Simulation summary

rhombohedral GeSb2Se4 in R3m, rhombohedral, 2D sheet, 2-layer slab by PBE (remark: doubtful) => work function 5.77 eV
TaAl in P-6m2, (11-20) surface, 7.3 Å film by PBE => work function 3.84 eV
monoclinic Fe2SSe in P21/m, monoclinic, 2D sheet, number of layers: 1 by LDA (remark: doubtful) => work function 4.86 eV
monoclinic PtVSe2Te2 in Cm, monoclinic, 2D sheet, 2-layer slab by vdW-DF-cx => work function 4.63 eV